1. hexagonal yttrium disilicide [P6/mmm], +3.6% uniaxial strain along [1-100]: HISS (remark: doubtful) energy relative to the unstrained cell -11.10 meV/atom
2. rhombohedral InGa4P2As3 [R3m], +2.4% biaxial strain in the (0001) plane: PBEsol energy relative to the unstrained cell 12.20 meV/atom, mean in-plane stress, positive in tension 3.445 GPa
3. orthorhombic ordered Hf0.5Zr0.5O2 [Cmmm], +0.5% biaxial strain in the (100) plane: r2SCAN-L energy relative to the unstrained cell 0.854 meV/atom, mean in-plane stress, positive in tension 2.740 GPa
4. rhombohedral ordered ZnS0.5Se0.5 [R3m], -1% biaxial strain in the (0001) plane: r2SCAN energy relative to the unstrained cell 2.145 meV/atom, mean in-plane stress, positive in tension -1.536 GPa
5. tetragonal Zr2N2O [I4/mmm], -0.8% biaxial strain in the (001) plane: r2SCAN energy relative to the unstrained cell 1.634 meV/atom, mean in-plane stress, positive in tension -1.692 GPa
6. MgIn2Se4 [I-42m], +1.6% biaxial strain in the (110) plane: PBEsol energy relative to the unstrained cell 2.891 meV/atom, mean in-plane stress, positive in tension 1.019 GPa
7. wurtzite InP [P63mc], +1.5% uniaxial strain along [1-100], other dimensions held: WC energy relative to the unstrained cell 1.882 meV/atom, uniaxial stress, positive in tension 1.666 GPa
8. beta-silver cadmium iodide [I-42m], +2.4% biaxial strain in the (100) plane: r2SCAN energy relative to the unstrained cell 1.805 meV/atom, mean in-plane stress, positive in tension 0.301 GPa
9. KTlPb2Cl6 [R3], +3% biaxial strain in the (10-10) plane: LDA energy relative to the unstrained cell 2.104 meV/atom, mean in-plane stress, positive in tension 0.416 GPa
10. zinc telluride, +1% uniaxial strain along [111]: r2SCAN energy relative to the unstrained cell 0.735 meV/atom, uniaxial stress, positive in tension 0.823 GPa
11. eta-AuSn4 [Ccce], -3% uniaxial strain along [100]: HSE06 (remark: doubtful) energy relative to the unstrained cell 3.909 meV/atom
12. half-Heusler ScPdSb [F-43m], +1% biaxial strain in the (001) plane: vdW-DF-C09 energy relative to the unstrained cell 1.974 meV/atom, mean in-plane stress, positive in tension 1.488 GPa
13. tetragonal KAgC2 [P4/mmm], -0.75% biaxial strain in the (110) plane: r2SCAN energy relative to the unstrained cell 1.454 meV/atom, mean in-plane stress, positive in tension -1.326 GPa
14. BeTe [F-43m], -1.2% biaxial strain in the (110) plane: PET-OMAD-S (machine-learned potential) energy relative to the unstrained cell 2.571 meV/atom, mean in-plane stress, positive in tension -1.588 GPa
15. tetragonal MgZn2O3 [I-4m2], -2.25% biaxial strain in the (110) plane, other dimensions held: r2SCAN energy relative to the unstrained cell 12.04 meV/atom, mean in-plane stress, positive in tension -7.304 GPa
16. Ruddlesden–Popper Sr4Ti3O10, -0.5% biaxial strain in the (001) plane: rigid-ion Morse (force field) energy relative to the unstrained cell 0.448 meV/atom, mean in-plane stress, positive in tension -1.141 GPa
17. AuIn2 [Fm-3m], +1.5% uniaxial strain along [110], other dimensions held: CHGNet 0.3.0 (machine-learned potential) energy relative to the unstrained cell 0.725 meV/atom, uniaxial stress, positive in tension 0.640 GPa
18. InAl3PAs3 [Pmm2], -3% uniaxial strain along [010], other dimensions held: GFN1-xTB (tight binding) energy relative to the unstrained cell 6.340 meV/atom, uniaxial stress, positive in tension -3.081 GPa
19. trigonal CsZnBiF6 [P312], -0.5% biaxial strain in the (10-10) plane: MACE-MPA-0 (machine-learned potential) energy relative to the unstrained cell 0.100 meV/atom, mean in-plane stress, positive in tension -0.142 GPa
20. BaCaIn2Al2Te8 [P422], -1% biaxial strain in the (001) plane: r2SCAN energy relative to the unstrained cell 1.169 meV/atom, mean in-plane stress, positive in tension -0.528 GPa
21. monoclinic Li2Mg2TlGaO6 [C2], +1.5% biaxial strain in the (001) plane, other dimensions held: PBEsol energy relative to the unstrained cell 4.203 meV/atom, mean in-plane stress, positive in tension 4.359 GPa
22. trigonal V5Mo [P-3m1], +2.4% biaxial strain in the (0001) plane: PBEsol (remark: doubtful) energy relative to the unstrained cell 6.977 meV/atom
23. orthorhombic BaMg2O3 [Immm], -0.8% biaxial strain in the (100) plane: PET-OMat-S (machine-learned potential) energy relative to the unstrained cell 0.811 meV/atom, mean in-plane stress, positive in tension -1.132 GPa
24. rhombohedral InAlPSb [R3m], +2.4% uniaxial strain along [1-100]: r2SCAN energy relative to the unstrained cell 3.874 meV/atom, uniaxial stress, positive in tension 1.922 GPa